According to mBEEF, ScHfIrAg (space group F-43m) has a density of states N(E) averaged over approximately EF ± 0.2 eV of 0.668 states/eV per atom and a ⟨vF⟩ of 4.145 10⁵ m/s.
At the HSE06 level, V3TaRu2 intermetallic (space group P4/mmm) shows a density of states N(E) averaged over approximately EF ± 0.2 eV of 0.780 states/eV per atom.
At the LDA level, hexagonal close-packed Ru shows a density of states N(E) averaged over approximately EF ± 0.2 eV of 0.746 states/eV per atom and a ⟨vF⟩ of 7.152 10⁵ m/s.
According to TPSS, VIr3 intermetallic (space group P6_3/mmc) has a density of states N(E) averaged over approximately EF ± 0.2 eV of 0.391 states/eV per atom.
According to PBEsol, C54 TiGe2 (space group Fddd) has a density of states N(E) averaged over approximately EF ± 0.2 eV of 0.362 states/eV per atom.
According to LDA, Mo3Al (space group Cmcm) (on the lattice of Ta3Al) (remark: doubtful: a control may not isolate what it is meant to, or may not be quite as described) has a density of states N(E) averaged over approximately EF ± 0.2 eV of 0.586 states/eV per atom.
At the PBEsol level, TaHf2W3 intermetallic (space group P4/mmm) shows a density of states N(E) averaged over approximately EF ± 0.2 eV of 1.263 states/eV per atom, a modulus of rigidity (Hill average) of 65.78 GPa, a Young's modulus (Voigt–Reuss–Hill average) of 178.3 GPa, an elastic tensor component C11 of 284.6 GPa, an elastic tensor component C12 of 172.4 GPa and an elastic tensor component C13 of 164.6 GPa.
According to HSE06, MoNbCSn (space group P-3m1) has a density of states N(E) averaged over approximately EF ± 0.2 eV of 0.445 states/eV per atom.
At the LDA level, Ti3C2 (space group P-3m1) shows a density of states N(E) averaged over approximately EF ± 0.2 eV of 0.587 states/eV per atom.
According to HSE06, MoCu4Al3 intermetallic (space group P4/mmm) (on the lattice of MoRu4Al3) has a density of states N(E) averaged over approximately EF ± 0.2 eV of 0.262 states/eV per atom, a spin polarisation in the vicinity of the Fermi level of 22.91 % and a maximum site-projected spin moment of 1.404 μB.
At the vdW-DF3-opt1 level, the zirconium telluride Zr3Te4 (space group R-3m) shows a density of states N(E) averaged over approximately EF ± 0.2 eV of 0.655 states/eV per atom.
According to AM05, InAl3N3P (space group Amm2) has a density of states N(E) averaged over approximately EF ± 0.2 eV of 0.116 states/eV per atom.